First-principles data

Q: What does r²SCAN give for La5Pb3I (lanthanum lead iodide) [P63/mcm]?
A: The N_5d(EF) of La in states/(eV·La atom) is 0.63, the N_4f(EF) of La in states/(eV·La atom) is 0.053, the N_6s(EF) of Pb in states/(eV·Pb atom) is 0.003, the N_6p(EF) of Pb in states/(eV·Pb atom) is 0.11 and the N_5p(EF) of I in states/(eV·I atom) is 0.021.